Simulation summary

Task: estimate the r²SCAN result for a neutral Cu-site vacancy (next to 6 Cu and 8 Ti) in Ti₄MoCu₃ (P4/mmm, tetragonal) (supercell size: 32 atoms).
Answer: average DOS within approximately ±0.4 eV of the Fermi level 0.876 states/eV per atom, spin polarisation in the vicinity of the Fermi level 6.42 % and maximum spin magnetic moment on a single atom 0.866 Bohr magnetons

Task: estimate the HISS result for the (110) surface of NiBiO4 (I41md) (7.1 Å film) (remark: doubtful: this k-mesh is coarse for a metal).
Answer: ionization potential 8.51 eV

Q: What does rMS-RPBEl give for a (110) slab of CsCl-type iron monosilicide (13.5-Å-thick slab) (remark: doubtful: it includes the strain energy of another functional's geometry)?
A: The surface energy is 1.96 J m-2.

Task: estimate the r²SCAN result for Ge₂Bi₃SbTe₈ (P1, triclinic).
Answer: theoretical widest band gap in the vicinity of the Fermi level 0.718 eV and theoretical occupied-unoccupied gap 0.718 eV

Task: estimate the r²SCAN result for a (001)-oriented slab of TiNiAl₂ (around 12 Å in thickness, indices relative to the ordered structure's axes, outermost Al exchanged for Cu).
Answer: electron work function 4.42 eV

Task: estimate the HSE06 result for a (110) slab of Ti₂Pd₃ (Cmcm, orthorhombic) (4.4-Å-thick slab) (remark: doubtful: it includes the strain energy of another functional's geometry).
Answer: surface energy 1.84 J m-2

Task: estimate the GGA-PBEsol result for Co₂NiSi₃ (P3̄m1, trigonal).
Answer: E_f -0.49 eV atom⁻¹

Q: What does PET-OMat-S (machine-learned potential) give for a (100) slab of Pu₂Rh₂In (P4/mbm, tetragonal) (3.7-Å-thick slab)?
A: The surface energy is 1.18 J m-2.

Task: estimate the BEEF-vdW result for Sb at the Hf position in Hf₂TiSe₄Te₂ (C2/m, monoclinic) (1 out of 6).
Answer: average DOS within approximately ±0.4 eV of the Fermi level 0.316 states/eV per atom

Q: What does HSE06 give for LaPt3Au (Imm2)?
A: The average DOS within approximately ±0.4 eV of the Fermi level is 0.505 states/eV per atom and the Γ-point frequency of the computational cell's topmost phonon branch is 189.7 cm-1.

Task: estimate the r2SCAN+rVV10 result for a neutral Te-site vacancy (6-fold site) in a sheet of Bi₂Sb₂S₃Te₃ (pure-element reservoirs, 20-atom supercell).
Answer: formation enthalpy 1.40 eV

Q: What does rVV10 give for a neutral Ti-on-Te antisite (site 6 of 7) in Zr₃TiSeTe₇ (P3m1, trigonal) (supercell size: 36 atoms)?
A: The average DOS within approximately ±0.4 eV of the Fermi level is 0.677 states/eV per atom.

Q: What does vdW-DF-cx give for a neutral Ba interstitial in Ba3YFe2O9 (P-3m1) (30-atom cell, from the pure elements) (remark: doubtful: it includes the strain energy of another functional's geometry)?
A: The formation enthalpy is 4.42 eV.

Q: What does GGA-PBEsol give for Y₅ScP₂As₃Sb (Cm, monoclinic)?
A: The average DOS within approximately ±0.4 eV of the Fermi level is 0.142 states/eV per atom, the G_H is 51.56 GPa, the Young's modulus (Voigt–Reuss–Hill average) is 127.9 GPa, the Γ-point frequency of the computational cell's topmost phonon branch is 289.6 cm-1, the energy relative to the composition-weighted average of Sc₆P₂As₃Sb and Y₆P₂As₃Sb in their C2/m forms is 23.61 meV per atom and the isotropic Poisson ratio (VRH) is 0.240.

Q: What does PBEsol+DMFT give for VPt3 (Pm-3m)?
A: The highest long-lived on-site d-electron moment in the paramagnetic (PM) phase is 1.359 Bohr magnetons and the largest instantaneous d-shell moment m_inst is 2.219 Bohr magnetons.

Q: What does r2SCAN+D3(BJ) give for a (110) slab of Cu₂HgSiSe₂Te₂ (Fmm2, orthorhombic) (5.9-Å-thick slab)?
A: The theoretical E_gap is 0.24 eV.

Task: estimate the r2SCAN+SOC result for Na at the Al position (site 2 of 2) in D022 niobium trialuminide (doped with 3.7% sodium).
Answer: average DOS within approximately ±0.4 eV of the Fermi level 0.272 states/eV per atom

Q: What does HSE12s give for Cd at the Ga position (site 2 of 3) in Ba₂Au₃Ga₄Ge (C222, orthorhombic) (1 out of 12)?
A: The average DOS within approximately ±0.4 eV of the Fermi level is 0.436 states/eV per atom.

Q: What does GGA-PBEsol give for the (001) surface of V4SbSe8 (F-43m) (15.3 Å film)?
A: The average DOS within approximately ±0.2 eV of the Fermi level is 0.539 states/eV per atom, the spin polarisation in the vicinity of the Fermi level is -28.70 % and the maximum spin magnetic moment on a single atom is 1.009 Bohr magnetons.

Q: What does r²SCAN give for Ag at the Au position in BaAuCu (P6̄m2, hexagonal) (1 out of 8) (remark: doubtful)?
A: The average DOS within approximately ±0.4 eV of the Fermi level is 0.393 states/eV per atom.

Q: What does GGA-PBEsol give for Au at the Al position (12-fold site) in ε-Fe₅Al₈ (1 out of 16)?
A: The energy of substitution is 0.38 eV.

Task: estimate the TM result for ordered PdGe₀.₂₅Si₀.₇₅ (Pm, monoclinic).
Answer: average DOS within approximately ±0.4 eV of the Fermi level 0.286 states/eV per atom

Q: What does GGA-PBEsol give for a (110) slab of Hf₂NbCN₂ (I4mm, tetragonal) (4.5-Å-thick slab)?
A: The average DOS within approximately ±0.2 eV of the Fermi level is 0.499 states/eV per atom.

Task: estimate the AM05 result for Co₂NiPtCu₆ (Pm, monoclinic) (remark: doubtful: it includes the strain energy of another functional's geometry).
Answer: E_f 0.05 eV atom⁻¹